Simulation summary

At the PBEsol level, PdNi<sub>3</sub>Si<sub>4</sub> (space group #6) (-1.2% uniaxial strain along [001]) shows a volume of 12.5 Å³ per atom.

At the RPBE level, ordered MgS<sub>0.5</sub>Te<sub>0.5</sub> (space group #160) shows a volume of 29.8 Å³ per atom.

At the PET-MAD-S 1.6 (machine-learned potential) level, B20 RhSn (-0.5% uniaxial strain along [110]) shows an energy relative to the unstrained cell of 0.174 meV/atom and a uniaxial stress, positive in tension of -0.729 GPa.

According to r²SCAN+rVV10, niobium disulfide (space group #164) has a lowest optical phonon at the zone centre (negative if imaginary) of 218.0 cm⁻¹.